Calculated properties

Formula; Space group; Theory; Remark; Energy relative to the composition-weighted average of TaRu and NbRu in their P4/mmm forms [meV per atom]
intermetallic TaNb3Ru4; #139; DFT-PBEsol; doubtful: the cell and its end members may not have kept one structure; -0.370
intermetallic Ta3NbRu4; #139; optPBE-vdW; doubtful: the cell and its end members may not have kept one structure; -0.563